- CaCu2Zn9 in P6/mmm: DFT-HSE06 D(E) averaged from about 0.4 eV below to about 0.4 eV above E$_F$ 0.217 states/eV per atom
- hexagonal Fe$_5$Si$_3$ in P6$_3$/mcm, Ni$_\text{Si}$, on 1 of 12 sublattice sites: DFT-r2SCAN length of lattice vector a 6.725 Å, lattice parameter c 4.653 Å, average nearest-neighbor distance at the 11-coordinate dopant site 2.486 Å, ΔV/V (per-atom volumes) 0.873 %
- InGa2TeSe2 in P3m1, P substituting for Te (site 2 of 2), 1 in 8: r²SCAN+D3(BJ) (remark: doubtful) substitution energy E$_{sub}$ 1.01 eV
- Na3InCl6 in R3, Hg substituting for Na (site 3 of 3), 1 in 9: PBEsol+D3(BJ) (remark: doubtful: it includes the strain energy of another functional's geometry) substitution energy E$_{sub}$ 4.02 eV